With vdW-DF-C09, we obtain for substitutional Ba on the K site (Ba_K) in potassium trivanadate (space group P21/m) (1/4 substitution) a total magnetic moment per cell of 0.997 Bohr magnetons and a largest atomic spin magnetic moment of 0.472 Bohr magnetons.
Calculations on Re substituting for Sc in thortveitite (Sc2Si2O7) (space group C2/m) (1 in 8) with vdW-DF2 yield a total magnetic moment per cell of 2 Bohr magnetons and a largest atomic spin magnetic moment of 1.583 Bohr magnetons.
Calculations on a neutral P interstitial in CsK2ScP2O8 (space group P-3m1) (28-atom cell) with r2SCAN yield a total magnetic moment per cell of 1 Bohr magnetons and a largest atomic spin magnetic moment of 0.181 Bohr magnetons.
With r2SCAN, we obtain for substitutional Cl on the Te site (Cl_Te) (4-fold site) in Sc4N2Te3 (space group Pnma) (1/12 substitution) (remark: doubtful) a total magnetic moment per cell of 0.346 Bohr magnetons and a largest atomic spin magnetic moment of 0.040 Bohr magnetons.
With PBEsol, we obtain for substitutional Cl on the O site (Cl_O) (site 6 of 6) in SnFeLaCaO6 (space group Pc) (1/24 substitution) (remark: not the ground state) a total magnetic moment per cell of 19 Bohr magnetons and a largest atomic spin magnetic moment of 3.814 Bohr magnetons.
With PBEsol, we obtain for a neutral Al-on-P antisite (Al_P) (site 2 of 6) in Al2GaP3 (space group P3m1) (48-atom supercell) (remark: doubtful) a total magnetic moment per cell of 0.222 Bohr magnetons and a largest atomic spin magnetic moment of 0.030 Bohr magnetons.
With vdW-DF2, we obtain for substitutional Zn on the Ga site (Zn_Ga) in GaLiK2As2 (space group Cmce) (1/4 substitution) (remark: doubtful) a total magnetic moment per cell of 0.346 Bohr magnetons and a largest atomic spin magnetic moment of 0.022 Bohr magnetons.
With PBEsol, we obtain for P substituting for S (site 3 of 8) in Mg2HgZn5S8 (space group P3m1) (1 in 24) (remark: doubtful) a total magnetic moment per cell of 0.224 Bohr magnetons and a largest atomic spin magnetic moment of 0.057 Bohr magnetons.
Calculations on a neutral Cl vacancy (V_Cl) in InAgFr2Cl6 (space group Fm-3m) (40-atom supercell) with N12 (remark: doubtful) yield a total magnetic moment per cell of 0.000 Bohr magnetons and a largest atomic spin magnetic moment of 0.000 Bohr magnetons.
With PBEsol, we obtain for S substituting for Cl in a sheet of TlOCl (1 in 8) a total magnetic moment per cell of 1 Bohr magnetons and a largest atomic spin magnetic moment of 0.700 Bohr magnetons.
Calculations on a neutral Si vacancy in Zn2SnSi2O8 (space group C2/m) (26-atom cell) with HISS yield a total magnetic moment per cell of 4 Bohr magnetons and a largest atomic spin magnetic moment of 0.864 Bohr magnetons.
Calculations on Se substituting for O in Bi2CuO4 (space group P4/ncc) (1 in 16) with N12 (remark: not the ground state; doubtful: the moment doesn't fit the electron count, so bands are partly filled on this k-mesh) yield a total magnetic moment per cell of 3.885 Bohr magnetons and a largest atomic spin magnetic moment of 0.491 Bohr magnetons.